[PBEsol] Nb2CN (11-20) surface (P3m1, No. 156), 8.1 Å thick film: average nearest-neighbor distance = 2.004 Å, film thickness measured between the outermost atomic centers = 6.717 Å, smallest interatomic separation = 1.962 Å